[r2SCAN+rVV10] one adsorbed Al atom on a (110)-oriented Cu substrate compressed by 1.5% along both in-plane directions: nearest Cu neighbor distance in the transition-state geometry of the most favorable hop = 2.31 Å, perpendicular height at the transition state for the most favourable hop, referenced to the clean surface's highest atom = 1.16 Å, Bader charge at the saddle point of the lowest-barrier hop = 1.11 e, Hirshfeld spin moment (absolute value) of the diffusing adatom at the top of the lowest hopping barrier = 0.00 μ_B